MgIr<sub>2</sub>Zn<sub>6</sub> [R-3m] by r²SCAN => R at λ = 450 nm 43 %, R at λ = 550 nm 43 %, R at λ = 633 nm 50 %, R at λ = 650 nm 50 %
Ta2NiRh [I4/mmm] by r²SCAN => R at λ = 450 nm 55 %, R at λ = 550 nm 65 %, R at λ = 633 nm 64 %, R at λ = 650 nm 64 %
CaLaPdAu [Amm2] by r²SCAN => R at λ = 450 nm 46 %, R at λ = 550 nm 46 %, R at λ = 633 nm 45 %, R at λ = 650 nm 45 %
Y<sub>2</sub>Ir<sub>4</sub>Ga<sub>3</sub>Sn [P-4m2] by r²SCAN => R at λ = 450 nm 53 %, R at λ = 550 nm 54 %, R at λ = 633 nm 55 %, R at λ = 650 nm 55 %